Simulation summary

C-type yttrium oxide, aluminum atom occupying an yttrium lattice site (Al_{Y}), charge +2, spin 1, on the Y site with 6 O at a mean 2.28 Å, about C2 symmetry, nucleus: Y with 6 O at 2.22 to 2.48 Å, 2.34 Å from the atom with the most spin, mean of 2 alike | HSE06 hybrid DFT (remark: the isotropic part lacks core polarization) | isotropic HFCC of ⁸⁹Y 2.71 MHz | Y-89 axial HFCC b (A∥ = a_iso + 2b) 0.11 MHz